Simulation summary

A neutral Sb self-interstitial (Sb_i) in Ba1 Pt1 Sb1 [No. 187] (24 atoms per supercell, pure elements as reference) was studied in DFT-PBE, where its formation enthalpy equals 1.5 eV.
A neutral vacancy on the Te sublattice (VTe) in ordered MgSe0.75Te0.25 [No. 156] (32 atoms per supercell, pure elements as reference) was studied in DFT-PBEsol, where its formation enthalpy equals 2.9 eV.
A neutral vacancy on the C sublattice (VC) in C1 N1 Ti2 [No. 59] (32 atoms per supercell, pure elements as reference) was studied in DFT-PBEsol, where its formation enthalpy equals 0.9 eV.
Within DFT-PBEsol, a neutral C vacancy (next to 3 Ta and 3 Zr) in ZrTa2C3 [P-3m1] (24-atom cell, from the pure elements) is found to have a formation enthalpy of 1.1 eV.
Within PET-OMat-S (machine-learned potential), a neutral vacancy on the As sublattice (VAs) (next to 1 B) in As3 B1 In2 [No. 156] ((0001) biaxial strain ε = +3% (indexed on the ordered crystal's axes), 24 atoms per cell, elemental reference states) is found to have a formation enthalpy of 1.9 eV.
A neutral Al antisite on the Co site (AlCo) in Al1 Co1 Mn2 [No. 216] (32 atoms per supercell, pure elements as reference) was studied in DFT-r2SCAN (remark: doubtful), where its formation enthalpy equals 0.8 eV.
A neutral vacancy on the Y sublattice (VY) in Bi1 Pt1 Y1 [No. 216] (24 atoms per supercell, pure elements as reference) was studied in DFT-PBE (remark: doubtful), where its formation enthalpy equals 3.8 eV.
Within MACE-MPA-0 (machine-learned potential), a neutral vacancy on the O sublattice (VO) (3-fold site) in ordered Hf0.75Ti0.25O2 [No. 215] (24 atoms per supercell, pure elements as reference) is found to have a formation enthalpy of 5.1 eV.